First-principles data

With RPBE+D3, we obtain for the (110) surface of CdO [F-43m] (10.9 Å film) (remark: doubtful: it includes the strain energy of another functional's geometry) a surface formation energy of 0.9 J m-2. As measured, CdO (Fm-3m) has a mean surface energy of 0.5 J/m² (rough surface enthalpy from heat of dissolution of powder, heat of solution calorimetry). Calculations on the (001) surface plane of sodium bismuth selenide NaBiSe₂ [Fd3̄m, no. 227] (6.0 Å thin film) with MACE-MPA-0 (machine-learned potential) yield a surface formation energy of 0.2 J m-2. With LDA, we obtain for ordered Cd₀.₅Zn₀.₅O(010) [Pmc2₁, no. 26] (18.2 Å thin film) a surface formation energy of 1.2 J m-2. Calculations on the (101̄0) surface plane of indium aluminum selenide InAlSe₃ [R32, no. 155] (3.9 Å thin film) with PBE yield a surface formation energy of 0.0 J m-2. With LDA, we obtain for SiSe₂(110) [I4̄2d, no. 122] (6.3 Å thin film) (remark: doubtful: it includes the strain energy of another functional's geometry) a surface formation energy of 0.6 J m-2. Calculations on the (0001) surface of Zr3CN [R-3] (5.3 Å film) with PET-OMat-S (machine-learned potential) yield a surface formation energy of 2.6 J m-2. Calculations on zinc-blende InSb(110) [F4̄3m, no. 216] (9.2 Å thin film) with revPBE (remark: doubtful: it includes the strain energy of another functional's geometry) yield a surface formation energy of 0.3 J m-2. Calculations on the (11-20) surface of Si2CGe [R3m] (6.9 Å film) with PBE yield a surface formation energy of 0.5 J m-2. Calculations on In₃P₂Sb(100) [I4̄m2, no. 119] (6.5 Å thin film) with MACE-MPA-0 (machine-learned potential) yield a surface formation energy of 0.5 J m-2. Calculations on GeBiTe₂(110) [P2/m, no. 10] (6.2 Å thin film) with PET-MAD-S 1.6 (machine-learned potential) yield a surface formation energy of 0.1 J m-2. Calculations on the (101) surface of CuO [P42/mmc] (7.6 Å film) with rev-vdW-DF2 (remark: doubtful: it includes the strain energy of another functional's geometry) yield a surface formation energy of 0.8 J m-2. Calculations on zinc-blende InN(110) (7.1 Å thin film) with PBE (remark: doubtful: it includes the strain energy of another functional's geometry) yield a surface formation energy of 1.3 J m-2. With PET-OMAD-S (machine-learned potential), we obtain for intermetallic WAl₁₂(001) [Im3̄, no. 204] (3.8 Å thin film) a surface formation energy of 1.4 J m-2. With PET-OMat-S (machine-learned potential), we obtain for the (100) surface plane of lithium nickel phosphide LiNiP [P4/nmm, no. 129] (9.3 Å thin film) a surface formation energy of 0.9 J m-2. Calculations on the (100) surface plane of calcium palladium germanide CaPd₂Ge₂ [I4/mmm, no. 139] (8.7 Å thin film) with MACE-MPA-0 (machine-learned potential) yield a surface formation energy of 0.9 J m-2. With MACE-MPA-0 (machine-learned potential), we obtain for the (111) surface of Cu2O [Pn-3m] (9.8 Å film) a surface formation energy of 0.8 J m-2. With MACE-MPA-0 (machine-learned potential), we obtain for intermetallic CoAgAl₂(110) [P4/mmm, no. 123] (4.0 Å thin film) a surface formation energy of 1.4 J m-2. Calculations on the (11-20) surface of InGaAlAs3 [P3m1] (6.2 Å film) with PBE+D3(BJ) (remark: doubtful: it includes the strain energy of another functional's geometry) yield a surface formation energy of 0.8 J m-2. Calculations on the (112̄0) surface plane of molybdenum chromium nitride Mo₃CrN₄ [P6̄m2, no. 187] (4.2 Å thin film) with PET-OMat-S (machine-learned potential) yield a surface formation energy of 2.1 J m-2. With LDA, we obtain for scrutinyite-type SnO₂(001) (5.3 Å thin film) a surface formation energy of 1.7 J m-2. Calculations on the (112̄0) surface plane of zinc zirconium oxide ZnZrO₃ [R3c, no. 161] (10.6 Å thin film) with revPBE (remark: doubtful: it includes the strain energy of another functional's geometry) yield a surface formation energy of 1.2 J m-2. With PBE, we obtain for B27 TiSi(001) (9.9 Å thin film) (remark: doubtful: it includes the strain energy of another functional's geometry) a surface formation energy of 2.4 J m-2. With LDA, we obtain for B2 BeNi(110) (11.0 Å thin film) (remark: doubtful: it includes the strain energy of another functional's geometry) a surface formation energy of 2.8 J m-2. With PET-OMat-S (machine-learned potential), we obtain for wurtzite CdSe(101̄0) (7.6 Å thin film) a surface formation energy of 0.2 J m-2. With LDA, we obtain for the (100) surface of HfO2 [P42/nmc] (3.6 Å film) (remark: doubtful: it includes the strain energy of another functional's geometry) a surface formation energy of 1.3 J m-2. Calculations on ordered Mg₀.₅Zn₀.₅O(010) [C2/m, no. 12] (6.0 Å thin film) with MACE-MPA-0+D3(BJ) (machine-learned potential) yield a surface formation energy of 2.1 J m-2. Calculations on intermetallic Au₂Cu₅(100) [C2/m, no. 12] (13.1 Å thin film) with EAM (force field) yield a surface formation energy of 1.7 J m-2. With PBEsol, we obtain for the (100) surface plane of naumannite (Ag₂Se) (9.0 Å thin film) a surface formation energy of 0.3 J m-2. With SevenNet-0 (machine-learned potential), we obtain for the (010) surface of Cu2NiSn [P21/m] (4.3 Å film) a surface formation energy of 0.9 J m-2. With r2SCAN, we obtain for the (11-20) surface of HfZrC2 [P-6m2] (10.0 Å film) a surface formation energy of 3.5 J m-2. With LDA, we obtain for 4H-Ag(0001) (12.1 Å thin film) (remark: doubtful: it includes the strain energy of another functional's geometry) a surface formation energy of 1.1 J m-2. Experimentally, Ag (Fm-3m) has a mean surface energy of 1.14 J/m² (crystal-vapor). Calculations on intermetallic NiAg(101̄0) [R3̄m, no. 166] (4.7 Å thin film) with LDA (remark: doubtful: it includes the strain energy of another functional's geometry) yield a surface formation energy of 1.8 J m-2.